First-principles data

crystal  method  remark  result
ErAs(100) on SrTl(100)  r2SCAN+rVV10  -  ideal work of separation 1.28 J/m^2; shortest interatomic distance across the interface 3.04 Å; Φ(film) − Φ(substrate) 1.37 eV
BP(110) on top of AlP(110)  r2SCAN+rVV10 with HSE06 band edges  -  valence band offset (film relative to the substrate) 1.21 eV; conduction band offset (film relative to the substrate) 0.899 eV
bilayer with MoSeTe on top of WSe2  r2SCAN+rVV10  -  Eb 17.4 meV Å⁻²; interlayer spacing 3.76 Å; interface dipole -0.0487 eV
R-3m B(01-12) on P-3m1 Pr2O2Se(0001)  r2SCAN+rVV10 with HSE06 band edges  4f levels left out  valence band offset (film relative to the substrate) 1.86 eV; conduction band offset (film relative to the substrate) 0.906 eV
ML PtTe2/graphite interface  r2SCAN+rVV10 with HSE06 band edges  this method failed a lab check: a barrier's change between two contacts, against spectra  Schottky barrier height for electrons 0.528 eV; Schottky barrier height for holes 0.123 eV
Al0.6Mg0.4O1.3 in contact with GaN  r2SCAN with hybrid band edges  a learned potential made the glass; this method failed a lab check: barrier for electrons  electron barrier height 1.78 eV
Pb(100)/YInO3(10-10), coincidence cell 2  r2SCAN+rVV10 with HSE06 band edges  this method failed a lab check: a barrier's change between two metals on one substrate  Schottky barrier height for electrons 0.289 eV; Schottky barrier height for holes 3.29 eV
Fm-3m SrO(100) on Pnma Sr2Sn(100)  r2SCAN+rVV10 with HSE06 band edges  -  valence band offset (film relative to the substrate) -3.68 eV; conduction band offset (film relative to the substrate) 0.564 eV